Computed values

Compound, Symmetry, System, Method, Remark, Result
Sr₂MnRh₄Sb₃, P4̄m2, "point defect Bi_Sb (4-fold site), 16.7% Bi doping", LDA, not the ground state, density of states within about 0.4 eV of the Fermi level 0.705 states/eV per atom; spin polarisation near the Fermi level -4.50 %; net spin moment of the cell 7.968 μB; largest spin moment on one atom 3.793 μB
Zr6V5BiC2, R3m, middle pair, PBEsol, "doubtful: the cells may differ in a second way, such as a distortion that only some of them made, so their differences needn't come from the stated change", density of states within about 0.4 eV of the Fermi level 1.084 states/eV per atom
Sr₂AgGeSi₂, Fmmm, "neutral point defect Ge_Si, 24-site supercell", r²SCAN, -, density of states within about 0.4 eV of the Fermi level 0.190 states/eV per atom
ordered Sr₀.₇₅Ca₀.₂₅Rh₂, Cm, "neutral point defect V_Sr (next to 12 Rh and 4 Sr), 36-site supercell", HSE12s, "doubtful: the average over energy may be far from the value at the Fermi level itself, and can even change the other way", density of states within about 0.4 eV of the Fermi level 0.559 states/eV per atom